Simulation summary

Within rev-vdW-DF2, CHCHCH on Cu(111) is found to have a shortest C-Cu distance (adsorbate C, surface Cu) of 1.96 Å, a d(C–H) in the adsorbate of 1.10 Å and an intra-adsorbate C–C bond length of 1.42 Å.